DFT results

Formula & Symmetry & Case & Theory & Remark & Result \\
\hline
HfVF6 & Fm-3m & Nb substituting for V, 1 in 4 & DFT-LDA & doubtful: a missing or small moment may come from starting with too little spin, or none & net spin moment of the cell 6 μB \\
LiTiIrSi & F-43m & Mg substituting for Li, 1 in 16 & HISS & doubtful & net spin moment of the cell 0.250 μB; largest spin moment on one atom 0.031 μB \\
Tl2Au4S3 & Pmmn, orthorhombic & Ni on the Au site (NiAu) (site 2 of 2), 1-in-16 replacement & r2SCAN meta-GGA & - & net spin moment of the cell 1 μB; largest spin moment on one atom 0.801 μB \\
WSe2 & P-6m2, hexagonal & Ta on the W site (TaW) (site 1 of 3), 1-in-12 replacement & HSE06 hybrid DFT & doubtful & net spin moment of the cell 0.500 μB; largest spin moment on one atom 0.130 μB \\
γ-CuMoO4 & P-1, triclinic & Cr on the Cu site (CrCu) (site 2 of 3), 1-in-6 replacement & r2SCAN meta-GGA & - & net spin moment of the cell 7 μB \\
rutile GeO2 & P42/mnm & Nb substituting for Ge, 1 in 16 & DFT (PBEsol) & - & net spin moment of the cell 0.926 μB; largest spin moment on one atom 0.453 μB \\
AlFe9Si6 & Amm2, orthorhombic & closely spaced impurity pair & r2SCAN meta-GGA & doubtful & net spin moment of the cell 31.14 μB; interaction energy of the pair (negative for attraction) 0.574 eV \\
TiMnO4 & P2/c, monoclinic & neutral Mn-site vacancy (VMn), periodic cell with 24 atoms & DFT-LDA & not the ground state & net spin moment of the cell 5 μB; largest spin moment on one atom 2.362 μB \\
NpS2 & P4/nmm, tetragonal & Sb on the S site (SbS) (5-fold site), 6.25% Sb doping & HSE06 hybrid DFT & - & net spin moment of the cell 27.96 μB; largest spin moment on one atom 3.542 μB \\
Mn3Ga & P21/m, monoclinic & Al on the Ga site (AlGa), 1-in-8 replacement & r2SCAN meta-GGA & doubtful: the cells may be in different spin or electronic states, so their differences needn't come from the stated change & net spin moment of the cell 0.006 μB \\
Y2LuAlO6 & R-3, rhombohedral & neutral H interstitial (H_i), periodic cell with 30 atoms & DFT-LDA & doubtful & net spin moment of the cell 0.002 μB; largest spin moment on one atom 0.000 μB \\
Ba4N2FBr & R-3m, rhombohedral & C on the N site (CN), 1-in-8 replacement & r2SCAN+D3(BJ) & - & net spin moment of the cell 1 μB; largest spin moment on one atom 0.677 μB \\
Ba2LaRuO6 & R-3, rhombohedral & W on the Ru site (WRu), 1-in-4 replacement & r2SCAN meta-GGA & not the ground state & net spin moment of the cell 8 μB; largest spin moment on one atom 1.652 μB \\
Cs3MnI5 & I4/mcm, tetragonal & Na on the Cs site (NaCs) (10-fold site), 1-in-12 replacement & r2SCAN+rVV10 & - & net spin moment of the cell 20 μB; largest spin moment on one atom 4.507 μB \\
double perovskite Ba2YSbO6 & Fm-3m, cubic & Sn on the Sb site (SnSb), 1-in-4 replacement & r2SCAN meta-GGA & doubtful & net spin moment of the cell 0.330 μB; largest spin moment on one atom 0.030 μB \\
Ruddlesden-Popper Ba2ZrO4 & I4/mmm, tetragonal & Ir on the Zr site (IrZr), 1-in-5 replacement & r2SCAN+D3(BJ)-ATM & - & net spin moment of the cell 1 μB; largest spin moment on one atom 0.514 μB \\
LiMnPO5 & P-1 & neutral Mn vacancy (site 2 of 2), 32-atom cell & AM05+U & doubtful: a reported test of magnetic order or of stability may not show what is said of it & net spin moment of the cell 1 μB \\
Na5NpO6 & C2/m, monoclinic & neutral O-site vacancy (VO) (site 2 of 2), periodic cell with 36 atoms & DFT (PBEsol) & - & net spin moment of the cell 2 μB \\
TlCdZrF7 & Cmcm, orthorhombic & neutral F-site vacancy (VF) (site 4 of 4), periodic cell with 40 atoms & DFT-LDA & - & net spin moment of the cell 1 μB \\
CdZn3S3Se & Pmm2, orthorhombic & As on the Se site (AsSe), 1-in-4 replacement & DFT (PBEsol) & doubtful & net spin moment of the cell 0.255 μB; largest spin moment on one atom 0.054 μB \\
Sr2SnO4 & P42/ncm & Si substituting for O (site 1 of 3), 1 in 16 & r2SCAN+rVV10 & doubtful: the moment doesn't fit the electron count, so bands are partly filled on this k-mesh & net spin moment of the cell 1.375 μB; largest spin moment on one atom 0.114 μB \\
Mg2Cd2S3Te & R3m, rhombohedral & As on the Te site (AsTe), 1-in-4 replacement & r2SCAN+D3(BJ) & doubtful: the moment doesn't fit the electron count, so bands are partly filled on this k-mesh & net spin moment of the cell 0.778 μB; largest spin moment on one atom 0.297 μB \\
NbAs2 & C2/m, monoclinic & Fe on the As site (FeAs) (8-fold site), 1-in-24 replacement & r2SCAN0 & - & net spin moment of the cell 1 μB; largest spin moment on one atom 3.270 μB \\
β-Y2Si2O7 & C2/m, monoclinic & Cr on the Si site (CrSi), 16.7% Cr doping & TASK & - & net spin moment of the cell 2 μB; largest spin moment on one atom 1.976 μB \\